Simulation summary

| Compound | Symmetry | Functional | Result |
|---|---|---|---|
| CsHg2UI6 | R-3 | r²SCAN+U | quadrupole coupling size (I) 323 MHz; highest NQR line (I) 97.0 MHz |
| BaZnSbF7 | P21/c | r2SCAN | quadrupole coupling size (Zn) 19.5 MHz; highest NQR line (Zn) 5.76 MHz; field gradient Vzz (Sb) -22.6 ×10²¹ V/m²; field gradient's asymmetry (Sb) 0.24; quadrupole coupling size (Sb) 296 MHz; highest NQR line (Sb) 87.9 MHz |
| Ti2PdIn | P21/m | r2SCAN | quadrupole coupling size (In) 156 MHz; highest NQR line (In) 25.6 MHz |
| Cr3Mn2Ga2 | R-3m | r2SCAN | quadrupole coupling size (Ga) 12.8 MHz; highest NQR line (Ga) 6.39 MHz |
| SrLaPd2Ge4 | Amm2 | r2SCAN | quadrupole coupling size (La) 22.6 MHz; highest NQR line (La) 4.54 MHz |
| CaGa2Sb2 | P63/mmc | r²SCAN+rVV10 | quadrupole coupling size (Ga) 21.8 MHz; highest NQR line (Ga) 10.9 MHz; field gradient Vzz (Sb) -10.3 ×10²¹ V/m²; field gradient's asymmetry (Sb) 0.00; quadrupole coupling size (Sb) 136 MHz; highest NQR line (Sb) 40.7 MHz |
| BaIn2Te2S2 | Cccm | r²SCAN+rVV10 | quadrupole coupling size (S) 15.9 MHz; highest NQR line (S) 8.28 MHz |
| Sc2PtIn | P4/mmm | r2SCAN | quadrupole coupling size (In) 113 MHz; highest NQR line (In) 18.9 MHz |